Simulation summary

Cu3AgCd2Si2Se8 (space group C2) by PET-OMAD-S (machine-learned potential) (remark: without LO-TO splitting) => maximum zone-center phonon frequency (no LO-TO splitting) 410 cm^-1
Mn3Ni7 (space group C2/m) by MACE-MPA-0 (machine-learned potential) (remark: not the ground state; without LO-TO splitting) => maximum zone-center phonon frequency (no LO-TO splitting) 249 cm^-1
Ta₄Pt₅Pd (space group P4/mmm, #123) by DFT (PBEsol) (remark: without LO-TO splitting) => maximum zone-center phonon frequency (no LO-TO splitting) 192 cm^-1
CaCuAsF (space group P4/nmm, #129) by PET-MAD-S 1.6 (machine-learned potential) (remark: without LO-TO splitting) => maximum zone-center phonon frequency (no LO-TO splitting) 345 cm^-1